PbTiO<sub>3</sub> (perovskite) ((001)-oriented film under -1% biaxial strain, space group P4mm, pseudocubic axes with a ≤ b, single domain, 0 K, constant strain) was studied in DFT (LDA) (remark: the same calculation in r2SCAN+rVV10 missed its lab check; functionals disagree over twofold along one direction; functionals give different space groups; the cell is polar, so this may be a frozen ferroelectric's response), where its minimum principal static relative permittivity equals 35.5, its middle eigenvalue of ε<sub>static</sub> equals 319 and its maximum static dielectric eigenvalue ε<sub>max</sub> equals 319.